Simulation summary

compound & space group & case & theory & result \\
\hline
SiCO$_{4}$ & P2 & +4.5% equibiaxial strain in (001) & SevenNet-0 (machine-learned potential) & lowest Γ-point phonon frequency excluding acoustic modes (imaginary reported as negative) 80.06 cm^-1 \\
ordered Si$_{0.5}$Ge$_{0.5}$ & R-3m & -1% axial strain in the [11-20] direction & PBE & lowest Γ-point phonon frequency excluding acoustic modes (imaginary reported as negative) 76.15 cm^-1 \\
In$_{4}$P$_{2}$NSb & Cm & - & PET-MAD-S 1.6 (machine-learned potential) & lowest Γ-point phonon frequency excluding acoustic modes (imaginary reported as negative) 48.11 cm^-1 \\
ordered Hf$_{0.5}$Zr$_{0.5}$Se$_{2}$ & C2/m & +1.5% equibiaxial strain in (100) & PBE+D3(BJ) & lowest Γ-point phonon frequency excluding acoustic modes (imaginary reported as negative) 56.45 cm^-1 \\
GaBP$_{2}$ & R3m & +1% axial strain in the [0001] direction & LDA & lowest Γ-point phonon frequency excluding acoustic modes (imaginary reported as negative) 123.3 cm^-1 \\
Li$_{2}$AgSb & Cmcm & +0.8% equibiaxial strain in (001) & LDA & lowest Γ-point phonon frequency excluding acoustic modes (imaginary reported as negative) 25.97 cm^-1 \\
KZnP & P6$_{3}$/mmc & +2% equibiaxial strain in (0001) & PET-OMat-S+D3(BJ) (machine-learned potential) & lowest Γ-point phonon frequency excluding acoustic modes (imaginary reported as negative) 60.93 cm^-1 \\
Sc$_{3}$InGa$_{2}$N$_{6}$ & P3m1 & -3.6% equibiaxial strain in (0001) & r2SCAN & lowest Γ-point phonon frequency excluding acoustic modes (imaginary reported as negative) 82.34 cm^-1; mean clamped-ion dielectric constant 8.313; direction-averaged n(0) 2.883 \\
ordered InTe$_{0.5}$Se$_{0.25}$S$_{0.25}$ & P3m1 & -3% equibiaxial strain in (0001) & r2SCAN+D3(BJ) & lowest Γ-point phonon frequency excluding acoustic modes (imaginary reported as negative) 16.07 cm^-1 \\
Al2AsSb & P-4m2 & -2% uniaxial strain along [110] & PBE & lowest Γ-point phonon frequency excluding acoustic modes (imaginary reported as negative) 79.10 cm^-1 \\
CuPt-ordered In$_{0.5}$Ga$_{0.5}$Sb & - & - & PBE & lowest Γ-point phonon frequency excluding acoustic modes (imaginary reported as negative) 36.96 cm^-1 \\
ordered Al$_{0.5}$InGa$_{0.5}$O$_{3}$ & R3 & - & MACE-MPA-0 (machine-learned potential) & lowest Γ-point phonon frequency excluding acoustic modes (imaginary reported as negative) 134.5 cm^-1 \\
PtPN3 & Amm2 & - & PET-OMAD-S (machine-learned potential) & lowest Γ-point phonon frequency excluding acoustic modes (imaginary reported as negative) 172.5 cm^-1 \\
ordered InP$_{0.5}$As$_{0.5}$ & P-4m2 & P = 1 GPa & LDA & lowest Γ-point phonon frequency excluding acoustic modes (imaginary reported as negative) 54.85 cm^-1 \\
KNbSe$_{2}$ & P6$_{3}$/mmc & -3% equibiaxial strain in (0001) & PBE & lowest Γ-point phonon frequency excluding acoustic modes (imaginary reported as negative) 37.73 cm^-1 \\
NiSi & Pmmn & -1.5% axial strain in the [100] direction & PBEsol & lowest Γ-point phonon frequency excluding acoustic modes (imaginary reported as negative) 175.7 cm^-1 \\